Calculated properties

AuCu2Zn (I4/mmm), Pd substituting for Au, 1 in 8 by PBEsol → density of states N(E) averaged over approximately E_F ± 0.4 eV 0.295 states/eV per atom
Rh2InP (Pmmn) by r2SCAN+SOC → density of states N(E) averaged over approximately E_F ± 0.4 eV 0.315 states/eV per atom
Nb2B3 (C2/c) by HSE06 → density of states N(E) averaged over approximately E_F ± 0.4 eV 0.243 states/eV per atom
HfTi2VSi8 (P1), neutral missing Si atom (Va_Si) (next to 2 Hf, 2 Si and 4 Ti), simulation box of 36 atoms by GAM → density of states N(E) averaged over approximately E_F ± 0.4 eV 0.373 states/eV per atom